In7Sb7S7P2Te12 (P1), near pair | r2SCAN+D3(BJ) | shortest distance between the two P atoms 4.380 Å
Si7P (R-3m), near pair | r2SCAN | shortest distance between the two P atoms 2.837 Å